[r²SCAN+rVV10] SnCd2GeP4 (space group I-4), (103) surface plane: surface energy = 0.89 J/m^2
[DFT-HSE06] Sn8Mg8Sb15As (space group C2): calculated band gap Eg = 0.95 eV